Calculated properties

| formula | space group | functional | E_f [eV/atom] |
|---|---|---|---|
| Cr₃GeN | P4̄2₁m | DFT-PBEsol | -0.36 |